formula  space group  theory  result
ZrOSe  P4/nmm  r2SCAN meta-GGA  volumetric mass density 5.81 g/cm^3; atomization energy per atom 6.32 eV/atom
SiC: 4H-SiC with 3 N added and 1 C removed, structure cfcb77  -  r2SCAN meta-GGA  net change in energy since the start -0.99 eV